DFT results

compound	space group	theory	width of the hyperbolic frequency range [eV]	average imaginary part of the interband relative permittivity (800–2500 nm)
MgZr3Ti2	P4/mmm	DFT (r2SCAN)	0.00	45
Rh-Ir-Zn compound Rh₂IrZn₅	I4/mmm	DFT (r2SCAN)	0.00	42